First-principles data

TM run on tetragonal ordered Hf1.5Ti0.5Pd (P4mm, No. 99) finished: mean density of states in a window of roughly ±0.2 eV centred on E_F = 0.652 states/eV per atom
PBEsol run on cubic AgCoZnGa (F-43m, No. 216), at the lattice parameters of IrCoZnGa finished: mean density of states in a window of roughly ±0.2 eV centred on E_F = 0.587 states/eV per atom, average band velocity magnitude at E_F = 5.169 10⁵ m/s, degree of spin polarisation around E_F = -18.78 %, max. atomic spin moment m_s = 0.411 μB
PBEsol run on IrAlS (Pmn21) finished: electron band mass = 0.61 m₀
LAK run on Si (Ia-3), +0.5% biaxial strain in the (111) plane finished: E_strained − E_unstrained = 0.587 meV atom⁻¹, average in-plane stress (tensile positive) = 1.055 GPa
optB88-vdW run on orthorhombic ordered Ti0.75Zr0.25 (Pmm2, No. 25) finished: atomic volume = 18.6 Å3/atom
r2SCAN run on trigonal Ga2AlPSb2 (P3m1, No. 156), uniaxially strained by -1.5% along [1-100] finished: unit-cell parameter a = 4.150 Å, lattice parameter c = 10.33 Å, density = 4.707 g/cm^3, ⟨d_NN⟩ = 2.499 Å, distance from phosphorus to the closest atom in its first coordination shell = 2.358 Å, longest P bond length in the first coordination shell = 2.513 Å
r2SCAN run on hcp Rh (P63/mmc), at 4 GPa (remark: doubtful) finished: average band velocity magnitude at E_F = 3.978 10⁵ m/s
PBEsol run on rhombohedral Ba2NiHg (R3m, No. 160) finished: atomic volume = 36.7 Å3/atom